Q: What does r2SCAN give for an O atom (bonded to 1 In and 2 Ga; 2.77 Å from the defect) at interstitial H (charge -1; as a hydroxyl; nearest metals Ga at 2.3 Å, Ga at 2.5 Å, In at 2.7 Å, In at 2.9 Å and Ga at 2.9 Å) in a-InGaZnO₄ cooled at a rate of 3 × 10¹² K/s (remark: such values missed their lab check; a learned potential made the glass; it may ionize in a larger cell; metals trap two of the electrons, and in HSE06 such forms are almost never as stable as charge +1; includes a lasting rearrangement of the glass)?
A: The ¹⁷O quadrupolar coupling constant C_Q is 5.73 MHz and the quadrupolar asymmetry parameter ηQ is 0.45.